First-principles data

According to ωB97M-V/SMD//B3LYP-D4 with no outer waters, [WO2(HPO4)(H2PO4)(OH)(H2O)]²⁻(aq) (distorted octahedral, singlet, ligand bound by 2 phosphoryl O, protonated at phosphoryl O ×3; ligand, in any protonation state: phosphate) has a lowest Wiberg bond order from W to the ligand's phosphoryl O of 0.35, a highest Wiberg bond order from W to the ligand's phosphoryl O of 0.59, a Wiberg bond order, W–oxo (minimum) of 1.59, a greatest Wiberg BO of any W–oxo bond of 1.65, a Wiberg index for the tungsten–hydroxide bond of 0.77 and a W–OH₂ bond order (Wiberg) of 0.22.